When NbTa₄ (I4/mmm, #139) (at the lattice parameters of NbW₄) is calculated with PBEsol, the intrinsic resistivity at 300 K is 11.2 micro-ohm cm.

When IrCu (I4₁/amd, #141) (at the lattice parameters of IrRh) is calculated with r2SCAN, the intrinsic resistivity at 300 K is 27.9 micro-ohm cm.

We ran r2SCAN on La₂GaNiB₂N₂ (P4̄m2, #115) and found that its intrinsic resistivity at 300 K is 27.1 micro-ohm cm.

When MgPdGa (P6̄m2, #187) is calculated with PBEsol, the intrinsic resistivity at 300 K is 8.3 micro-ohm cm.

When ScPtPd₂ (P4/mmm, #123) is calculated with PBEsol, the intrinsic resistivity at 300 K is 13.3 micro-ohm cm.

When ScPt₂Ag (I4/mmm, #139) (at the lattice parameters of ScPt₂Zn) is calculated with r2SCAN, the intrinsic resistivity at 300 K is 7.0 micro-ohm cm.

We ran PBEsol on Ti₇Al (P4/mmm, #123) and found that its intrinsic resistivity at 300 K is 92.3 micro-ohm cm.

When CuAl5 (C2/m) is calculated with r2SCAN, the intrinsic resistivity at 300 K is 5.2 micro-ohm cm.